DFT results

DFT-r2SCAN gives the nearest metal to an H on metal at interstitial H (charge -1) in amorphous InGaZnO₄ (remark: such values missed their lab check; a learned potential made the glass; some sites include a lasting rearrangement of the glass; most sites probably have a lower form) an average magnitude of C_Q(⁶⁷Zn) over 30 such Zn sites of 19.7 MHz, a ⁶⁷Zn C_Q magnitude (min of 30 Zn sites) of 9.5 MHz, a 30-site maximum of the magnitude of C_Q = eQV_zz/h for Zn-67 where the atom in question is Zn of 35.2 MHz, a spread (1 s.d.) in the absolute value of the nuclear quadrupole coupling constant C_Q of ⁶⁷Zn among 30 sites where the atom is zinc of 6.6 MHz, a size of the quadrupole coupling C_Q of ⁶⁷Zn (mean over the 18 sites where it's bonded to 3 O and 1 H) of 21.3 MHz and a size of the quadrupole coupling C_Q of ⁶⁷Zn (mean over the 12 sites where it's bonded to 4 O and 1 H) of 17.3 MHz.

optB88-vdW//r2SCAN+rVV10 gives the reaction Mo(CO)6 → Mo(CO)5* + CO on dried amorphous SiO2, with strained, exposed Si and 1.4 free OH per nm² (1.45 nm² cell) (remark: not checked against measurements; one patch of a glass that a learned potential made; the slab has a lower form) a reaction energy before product desorption, relative to the separated reactants of 0.03 eV, an energy of the separated products relative to the separated reactants of 0.40 eV and a byproduct desorption energy, E_des of 0.37 eV.